Simulation summary

Crystal, Space group, Case, Functional, Remark, Result
AuSb2F12, No. 2, "neutral Cu interstitial defect, 30-atom supercell", r2SCAN+D3(BJ), -, total magnetization of the cell 1 Bohr magnetons; maximum spin magnetic moment on a single atom 0.521 Bohr magnetons
Sc2ZrAl5, No. 139, -, DFT-PBEsol, -, elastic stiffness constant C33 189.8 GPa; elastic stiffness constant C44 86.86 GPa; ν_H 0.190; aggregate compressional wave velocity V_P 7.236 km s⁻¹; isotropic aggregate V_S 4.479 km s⁻¹; Debye temperature from elastic constants 562.9 K
Zn2Hg2SeTe2S, P1, -, SevenNet-l3i5+D3(BJ) (machine-learned potential), -, ΔE_mix vs. Cm Zn4SeTe2S and Cm Hg4SeTe2S 7.018 meV atom⁻¹
Sc2Mn2CSi2, No. 139, -, r2SCAN+rVV10, -, net magnetic moment μ 1.06 μB per atom
(1 0 0)-oriented YRu2CP surface, No. 63, t_film = 5.6 Å, DFT-PBEsol, -, D(E) averaged from about 0.2 eV below to about 0.2 eV above E_F 0.709 states/eV per atom
CsKPdH2, No. 107, "neutral H vacancy (5-fold site), 25-atom supercell", DFT (LDA), -, total magnetization of the cell 1 Bohr magnetons; maximum spin magnetic moment on a single atom 0.036 Bohr magnetons
V3Cr4, R3m, "(11-20) surface, 8.1 Å film", DFT-HSE06, doubtful: it includes the strain energy of another functional's geometry, surface energy 3.35 J m⁻²
(1 0 0)-oriented Fr4RbBr5 surface, No. 71, t_film = 5.1 Å, DFT-HSE06, -, calculated minimum direct band gap 4.821 eV
CdHgAsBr, No. 51, "sheet, 1-layer slab", HSE06+D3, -, EA 3.74 eV
NbS2Br2, -, "Te substituting for Br in a sheet, 1 in 12", WC, -, total magnetization of the cell 1 Bohr magnetons; maximum spin magnetic moment on a single atom 0.623 Bohr magnetons
NaCa3Bi2H, Immm, "(100) surface, 11.5 Å film", TM, doubtful: it includes the strain energy of another functional's geometry, surface energy 0.97 J m⁻²
(0 0 1)-oriented BaAg2HfSe4 surface, No. 23, t_film = 4.2 Å, DFT-r2SCAN, -, surface energy 0.27 J m⁻²
In2AlN3, No. 119, -, DFT-HSE06, -, calculated minimum direct band gap 1.588 eV
SrNiTeO6, No. 149, -, SevenNet-0 (machine-learned potential), -, elastic stiffness constant C44 31.47 GPa; ν_H 0.329; aggregate compressional wave velocity V_P 5.132 km s⁻¹; isotropic aggregate V_S 2.591 km s⁻¹; Debye temperature from elastic constants 361.4 K
UPTe, I4/mmm, "(100) surface, 4.0 Å film", DFT-PBEsol, -, vacuum work function 4.50 eV
NbSnS2Se2, No. 164, "neutral Se vacancy, 24-atom supercell", HSE06+D3(BJ), -, D(E) averaged from about 0.4 eV below to about 0.4 eV above E_F 0.128 states/eV per atom